Computed values

| formula | space group | case | theory | result |
|---|---|---|---|---|
| Au2HfS3 | Pm | - | r2SCAN+rVV10 | calculated density 8.61 g/cc; decomposition energy (negative if stable) 42 meV per atom; E_coh per atom 4.81 eV/atom; electronic density of states at the Fermi level N(E_F) 0.11 per eV per atom |
| caesium hexafluorosilicate (Cs2SiF6) | Fm-3m | - | r2SCAN meta-GGA | calculated density 3.86 g/cc; decomposition energy (negative if stable) -87 meV per atom; E_coh per atom 4.69 eV/atom |
| Fe4CoIr3 | Im-3m | - | r2SCAN meta-GGA | calculated density 13.52 g/cc; decomposition energy (negative if stable) 40 meV per atom; E_coh per atom 5.76 eV/atom; electronic density of states at the Fermi level N(E_F) 0.80 per eV per atom |
| diboron triselenide (B2Se3) | Cmc21 | spin-unpolarized | r2SCAN+rVV10 | calculated density 5.01 g/cc; E_coh per atom 4.27 eV/atom |
| Ba3Sn3N4 | C2/m | - | r2SCAN meta-GGA | calculated density 5.74 g/cc; decomposition energy (negative if stable) 156 meV per atom; E_coh per atom 3.97 eV/atom; electronic density of states at the Fermi level N(E_F) 0.05 per eV per atom |
| Mn2Fe2AlB4 | Immm | - | GGA-PBEsol | calculated density 6.33 g/cc; decomposition energy (negative if stable) 8 meV per atom; electronic density of states at the Fermi level N(E_F) 0.48 per eV per atom |
| Sc2SnO5 | Cmcm | - | r2SCAN meta-GGA | calculated density 4.48 g/cc; decomposition energy (negative if stable) 38 meV per atom; E_coh per atom 6.26 eV/atom |
| MoCrSi | Pnma | - | r2SCAN meta-GGA | calculated density 7.14 g/cc; decomposition energy (negative if stable) 94 meV per atom; E_coh per atom 4.82 eV/atom; electronic density of states at the Fermi level N(E_F) 0.56 per eV per atom |
| Ba2Ag4O3 | R-3m | - | r2SCAN meta-GGA | calculated density 6.55 g/cc; decomposition energy (negative if stable) 228 meV per atom; E_coh per atom 3.81 eV/atom; electronic density of states at the Fermi level N(E_F) 0.58 per eV per atom |
| CaCr2Bi2 | I4/mmm | - | r2SCAN meta-GGA | calculated density 7.46 g/cc; decomposition energy (negative if stable) 170 meV per atom; E_coh per atom 2.93 eV/atom; electronic density of states at the Fermi level N(E_F) 0.66 per eV per atom |
| Nb2MnH2 | P-3 | - | r2SCAN+rVV10 | calculated density 7.03 g/cc; decomposition energy (negative if stable) 143 meV per atom; E_coh per atom 4.43 eV/atom; electronic density of states at the Fermi level N(E_F) 0.33 per eV per atom |
| Gd3RuO7 | Cmc21 | - | r2SCAN meta-GGA | calculated density 7.84 g/cc; decomposition energy (negative if stable) -9 meV per atom; E_coh per atom 6.44 eV/atom |
| Fe3N3H2 | P1 | - | r2SCAN meta-GGA | calculated density 4.40 g/cc; decomposition energy (negative if stable) 118 meV per atom; E_coh per atom 4.21 eV/atom |
| Zn2CoF6 | Cmmm | - | r2SCAN+U | calculated density 4.84 g/cc; decomposition energy (negative if stable) 1 meV per atom |
| Pd2HfTaSe6 | C2/m | - | r2SCAN+rVV10 | calculated density 7.62 g/cc; decomposition energy (negative if stable) 77 meV per atom; E_coh per atom 4.86 eV/atom; electronic density of states at the Fermi level N(E_F) 0.39 per eV per atom |
| CuSiO | P1 | - | r2SCAN meta-GGA | calculated density 4.31 g/cc; decomposition energy (negative if stable) 86 meV per atom; E_coh per atom 5.26 eV/atom; electronic density of states at the Fermi level N(E_F) 0.13 per eV per atom |